First-principles data

| compound | system | method | remark | oxygen-17 quadrupolar coupling C_Q [MHz] |
|---|---|---|---|---|
| a-InGaZnO4 (cooling rate 3 K/ps) | O atom (bonded to 2 Ga and 2 Zn; 3.37 Å from the defect) at interstitial H (charge -1; as a hydroxyl; nearest metals Ga at 2.2 Å, In at 2.5 Å, Zn at 2.6 Å, Ga at 2.7 Å and Ga at 2.8 Å) | HSE06 on r²SCAN geometries | such values missed their lab check; a learned potential made the glass; it may ionize in a larger cell; metals trap two of the electrons, and in HSE06 such forms are almost never as stable as charge +1; includes a lasting rearrangement of the glass | 4.52 |